Simulation summary

| Crystal | Space group | Case | Theory | Result |
|---|---|---|---|---|
| LiNaS | #129 | - | r2SCAN meta-GGA | net magnetization 0.00 Bohr magnetons per atom |
| zirconium sesquioxide (Zr₂O₃) | #115 | - | r2SCAN meta-GGA | E_f -3.39 eV per atom |
| Ca2LaCu4 | R-3m | - | r2SCAN+rVV10 | modulus of elasticity in shear 11 GPa; elastic modulus 31 GPa |
| BeN₂W | #186 | - | r2SCAN meta-GGA | average volume per atom 8.9 A^3/atom |
| La₄Ni₃Pt | #25 | - | r2SCAN meta-GGA | net magnetization 0.00 Bohr magnetons per atom |
| AgIn3Se5 | P1 | neutral Ag vacancy | r2SCAN+rVV10 | ΔM_tot per vacancy 0.00 μB |
| CdInAsTe | Pmn21 | - | r2SCAN+rVV10 | E_f -0.41 eV per atom |
| GdRbSe₃Zn | #63 | - | r2SCAN+rVV10 | E_f -1.62 eV per atom |